Calculated properties

We ran HSE06 hybrid DFT on a defect pair of gallium-site lithium and gallium-site manganese in wurtzite GaN (space group P6_3mc) (charge 0, spin 1, about Cs symmetry, nucleus: Ga with 4 N at 1.87 to 2.04 Å, 3.21 Å from the atom with the most spin, mean of 2 alike) (remark: the isotropic part lacks core polarization) and found that its principal value of A(⁶⁹Ga) closest to zero is 21.8 MHz, its middle principal value of A(⁶⁹Ga) by magnitude is 22.1 MHz and its largest-magnitude principal value of the ⁶⁹Ga hyperfine tensor is 27.1 MHz.